First-principles data

rubidium calcium hydride (space group No. 221) (ion: H, by: vacancy, directions: 1) was studied in a learned potential (on structures that it relaxed and DFT didn't), where its H vacancy migration barrier along the lowest-energy path (machine-learning potential) equals 0.30 eV.